Formula; Space group; Theory; Long-time d-shell moment in the paramagnet (maximum over sites) [Bohr magnetons]; max. instantaneous d moment [Bohr magnetons]; Quasiparticle mass renormalization
NiPtIr2; I-4m2; PBEsol+DMFT; 0.206; 1.057; 1.282